DFT results

Q: What does RPBE//rev-vdW-DF2 give for the reaction CH3OH* + F* → CH3O* + HF* on Ir(211) precovered with 12.8 F per nm² (1.09 nm² cell) (remark: not checked against measurements; the layer rearranges into a higher form than its reference, and a lower one may exist; an adsorbed state may be short-lived)?
A: The reaction energy relative to isolated adsorbed species, without coadsorbate interactions is 1.58 eV.

Q: What does harmonic transition-state theory on rev-vdW-DF2 give for the reaction Rh(CH2CHCHCH2)(Cp)* + H* → Rh(CH2CHCHCH2)* + CpH* on Rh(100) (remark: this method missed its lab check on barriers; an adsorbate's ring lies on the surface, and has nearly left its metal; the saddle is only one stage's, and another may be higher; DFT didn't follow the whole path)?
A: The log10 of the forward rate constant in s⁻¹ at 200 °C, per site at unit coverages is 2.0, the log10 of the forward rate constant in s⁻¹ at 300 °C, per site at unit coverages is 3.8 and the log10 of the forward rate constant in s⁻¹ at 400 °C, per site at unit coverages is 5.2.

Q: What does r²SCAN + one-dimensional multiphonon theory with HSE06 coupling give for a C substitutional paired with a Sb substitutional (C_Si–Sb_Si) in c-Si (net spin 0 μB at charge +1 and 1 μB at charge 0) (remark: the pair isn't bound at some charges; from an extrapolated curve; near or past the s-wave limit, so it only shows fast capture; such values missed their lab check badly, and real capture can be far faster)?
A: The direct multiphonon electron capture cross-section at 300 K, charge state +1 is 5.2e-13 cm².

Task: estimate the RPBE//r²SCAN+rVV10 result for the reaction O-H* + TiCp(NMe2)3 → O-Ti(NMe2)3* + CpH (first ligand exchange) on hydroxylated anatase TiO2(001), with 4.7 terminal OH per nm² (1.28 nm² cell) (remark: not checked against measurements).
Answer: reaction energy from separated reactants to separated products -0.17 eV and ΔE_rxn from the separated reactants to the separated products, at the most favourable site found -0.51 eV

Task: estimate the HSE06-D3(BJ)//r²SCAN+rVV10 result for the reaction NH3(g) → NH2* + H* (dissociative adsorption; NH2 goes to the In atom and H to the N atom) at two top atoms that face each other across a trough (bare In and bare N) on clean InN (10-10) (1.61 nm² cell) (remark: r2SCAN+rVV10 missed its lab check on barriers).
Answer: activation energy from the adsorbed state 0.14 eV, energy of the transition state above the separated reactants -1.31 eV and reverse barrier 0.38 eV

Task: estimate the rev-vdW-DF2 result for an ordered monolayer of the thiol C6H6S (R-SH → RS* + H*, R = phenyl, H* on a surface anion) on bare rutile GeO2(110) (2.8 molecules per nm², 1 per cell) (remark: this kind of calculation missed its lab check; sensitive to the slab's thickness; such tilts were far too large).
Answer: tail tilt angle θ from the surface normal 52 degrees

Task: estimate the HSE result for an interstitial C atom close to the interface between SiO2 and 4H-SiC(1-100) (0.9 Å into the 4H-SiC from interface 1, bonded to 3 C at charge +2, bonded to 3 C + 1 Si at charge -2) (remark: one site in one model; the defect moves or rebonds away from this site; this method missed its lab check).
Answer: isotropic part of the C-13 hyperfine tensor on the atom with the most spin, charge state -1 64.6 MHz

Q: What does r²SCAN+rVV10 give for an F atom (in C4F3; bonded to C; F-C 1.34 Å; one of 2 alike) of reacted hexafluorobutadiene (split into 3 × F (on Al) and C4F3 (on Al and N)) on clean AlN(10-10) surface (coverage 1.08 per nm²) (remark: other products may be lower)?
A: The perpendicular height above the outermost heavy atom of the adsorbate-free substrate is 3.0 angstrom.

Q: What does HSE06 ΔSCF on r²SCAN+rVV10 geometries give for a C atom (bonded to O and Co; C-O 1.14 Å, C-Co 1.78 Å; one of 3 alike) of intact adsorbed dicobalt hexacarbonyl tert-butylacetylene on bare (0001) surface of α-Al2O3 (coverage 0.73 per nm²) (remark: its lab check passed, but had no case like this; a bond of the surface opens; less sure, as electrons probably drifted into a level that the hole pulls down)?
A: The C 1s core-level binding energy (CLBE, from the surface's pre-adsorption vacuum level, aligned to one measured peak) is 293.54 eV.

Task: estimate the r²SCAN ΔSCF result for a Ga atom (with a share of the trapped electrons; neighbours O at 1.87, 1.89 and 2.01 Å; nearest metal Zn at 2.66 Å; 1.46 Å from the defect) at an O vacancy with one H 2.3 Å away (charge -1; as H on metal; the missing O was bonded to 1 Ga and 3 Zn; the metals nearest to the vacant site are Ga at 1.5 Å, Zn at 1.7 Å, Zn at 1.7 Å, Zn at 2.6 Å and In at 3.4 Å) in amorphous In-Ga-Zn oxide (In:Ga:Zn = 1:3:6) (remark: not checked against measurements; a learned potential made the glass; metals trap two of the electrons, and in HSE06 such forms are almost never as stable as charge +1; without the cell's charged background, about 0.2 eV higher per unit of positive charge).
Answer: gallium 2p core-level binding energy minus its mean value in the film without defects -0.43 eV

Task: estimate the HISS result for Mg on Hf's site next to a vacancy of O in monoclinic HfO2 [P21/c] (on the O site with 4 Hf neighbours at a mean 2.20 Å, net spin 1 μB at charge -1 and 0 μB at charge -2, in a metastable form at charge -1) (remark: the host also self-traps holes; such values missed their lab check).
Answer: vertical emission energy for radiative capture of a hole by the defect in charge state -2 3.92 eV and vertical excitation energy from the VBM to the defect level, initial charge state -1 6.04 eV

Task: estimate the HSE06 on r²SCAN geometries result for a Zn atom (bonded to 3 O; to 4 O without the defect; 1.92 Å from the defect) at an O vacancy (charge 0; the missing O was bonded to 1 Ga and 2 Zn; nearest metals Zn at 1.5 Å, Ga at 1.7 Å, Zn at 1.9 Å, Ga at 3.2 Å and In at 3.6 Å) in amorphous In-Ga-Zn-O (In:Ga:Zn = 1:4:1) (remark: such values missed their lab check; a learned potential made the glass; includes a lasting rearrangement of the glass; the sign means little, as η is near 1).
Answer: ⁶⁷Zn NQCC (C_Q) -30.2 MHz

Q: What does harmonic transition-state theory on r²SCAN+rVV10//rev-vdW-DF2 give for the elementary step RuF4* → RuF3* + F* at the Al/Ru-terminated (110) surface of RuAl (remark: the same calculation in rev-vdW-DF2 missed its lab check on barriers; the energy of spin polarization is rev-vdW-DF2's; the slab's lower magnetic state isn't used)?
A: The log10(k_f/s⁻¹) at 200 °C is 8.4, the log10(k_f/s⁻¹) at 300 °C is 9.2 and the log10(k_f/s⁻¹) at 400 °C is 9.7.

Q: What does r²SCAN give for Ag_Zr substitutional defect in amorphous Zr41Si11N48 (mean over sites) (remark: a learned potential made the glass)?
A: The Ag Bader charge is 0.10 e, the Bader volume of Ag is 19.7 Å³, the μ(Ag) is 0 μB and the NN distance around Ag is 2.24 angstrom.

Q: What does r²SCAN+rVV10//rev-vdW-DF2 give for the reaction HCOOH* → HCO* + OH* on Ru(10-15) precovered with 2.2 tmm per nm² (1.35 nm² cell, tmm: trimethylenemethane) (remark: the same calculation in rev-vdW-DF2 missed its lab check on clean surfaces' barriers; the layer has a lower arrangement that the search missed; counts from the reactant's rearranged layer; the search may have missed a lower arrangement of the layer)?
A: The TS energy shift, covered minus clean surface, gas-referenced is 0.21 eV.

Q: What does HSE06-D3(BJ) on r²SCAN+rVV10 geometries give for a bilayer of MoSiGeN4 (N-Si-N-Mo-N-Ge-N from the bottom) on MoSiGeN4 (N-Ge-N-Mo-N-Si-N from the bottom) in AbBcBbA AbBcBbA stacking (sites lettered from the bottom, anions in capitals) (remark: not checked against measurements; sensitive to the layer spacing, which this method didn't relax)?
A: The energy referenced to the AbBcBbA BcCaCcB stacking configuration is 95.20 meV per unit cell.